{"formula": "CuAu-I ordered In0.5Ga0.5As", "sg": "P-4m2", "case": "gallium–arsenic divacancy (Va_Ga–Va_As), alternating In and Ga (001) planes (real alloy largely random), charge state 0", "xc": "r²SCAN", "As Bader charge averaged over 2 atoms located 2.8 Å from the center of the defect [e]": -0.55, "atoms-in-molecules (AIM) charge of one arsenic atom 3.0 Å from the defect's center [e]": -0.54, "In Bader charge averaged over 2 atoms located 3.7 Å from the center of the defect [e]": 0.66, "atoms-in-molecules (AIM) charge of one gallium atom 3.8 Å from the defect's center [e]": 0.61, "atoms-in-molecules (AIM) charge of one indium atom 4.2 Å from the defect's center [e]": 0.68, "In Bader charge averaged over 3 atoms located 4.3 Å from the center of the defect [e]": 0.68}
{"formula": "zinc-blende GaAs", "sg": "F-43m", "case": "B on Ga's site next to interstitial H, charge +1", "xc": "r²SCAN", "As Bader charge averaged over 2 atoms located 3.8 Å from the center of the defect [e]": -0.65, "atoms-in-molecules (AIM) charge of one gallium atom 4.8 Å from the defect's center [e]": 0.66, "atoms-in-molecules (AIM) charge of one arsenic atom 5.0 Å from the defect's center [e]": -0.66, "atoms-in-molecules (AIM) charge of one gallium atom 5.3 Å from the defect's center [e]": 0.67}
{"formula": "Ru(0001)-(2×2) with 0.25 ML of O in hcp sites", "case": "As atom (bonded to 3 Ru of the surface) of reacted AsH3 (split into As (on Ru) and 3 × H (on Ru)), at a coverage of 0.99/nm²", "xc": "r2SCAN on r2SCAN+rVV10 geometries", "remark": "other products may be lower", "Q_Bader of As (ground state) [e]": 0.17, "q_Bader(As) with the core hole (hole charge included) [e]": -0.14, "Bader electrons gained by the adsorbate upon core-hole creation (overestimates the charge transfer)": 1.32}
{"formula": "NiAl(110) (clean surface)", "case": "As atom (in AsH; bonded to H, and to 2 Ni and 2 Al of the surface) of reacted AsH3 (split into AsH (on Al and Ni) and 2 × H (on Ni)), at a coverage of 1.08/nm²", "xc": "r2SCAN on r2SCAN+rVV10 geometries", "remark": "other products may be lower", "Q_Bader of As (ground state) [e]": -0.74, "q_Bader(As) with the core hole (hole charge included) [e]": -0.78, "Bader electrons gained by the adsorbate upon core-hole creation (overestimates the charge transfer)": 0.89}
{"formula": "bare Mo(110)", "case": "As atom (bonded to 4 Mo of the surface) of reacted AsH3 (split into As (on Mo) and 3 × H (on Mo)), coverage 0.89 per nm²", "xc": "r2SCAN on r2SCAN+rVV10 geometries", "remark": "other products may be lower", "Q_Bader of As (ground state) [e]": -0.62, "q_Bader(As) with the core hole (hole charge included) [e]": -0.74, "Bader electrons gained by the adsorbate upon core-hole creation (overestimates the charge transfer)": 1.12}
{"formula": "silicon (Si)", "sg": "Fd-3m", "case": "As replacing Si at the coherent twin interface with (111) twin plane, net charge +1 e", "xc": "r²SCAN", "net atomic charge of As from Bader analysis, site nearest the fault plane [e]": -1.19, "d_min(As–X) at the site nearest the fault plane, X = any neighboring atom [Å]": 2.425, "Bader charge on As in the bulk-like region far from the fault [e]": -1.21, "As nearest-neighbour distance far from the fault plane [Å]": 2.424}
{"formula": "indium arsenide (InAs)", "sg": "F-43m", "case": "As substituting for In at the (110) antiphase boundary, after a lateral shift from the ideal structure, charge state 0", "xc": "r²SCAN", "net atomic charge of As from Bader analysis, site nearest the fault plane [e]": -0.02, "d_min(As–X) at the site nearest the fault plane, X = any neighboring atom [Å]": 2.535, "Bader charge on As in the bulk-like region far from the fault [e]": 0.26, "As nearest-neighbour distance far from the fault plane [Å]": 2.619, "relaxation volume far from the fault [Å^3]": 0.8}
{"formula": "alpha-quartz silica", "sg": "P3_221", "case": "complex formed by substitutional Ge on the Si site and substitutional As on the Si site (Ge_Si–As_Si), charge -1, atom: As with 4 O at 1.80 to 1.98 Å, part of the defect", "xc": "r²SCAN", "QTAIM atomic charge of As in the ground state [e]": 1.82}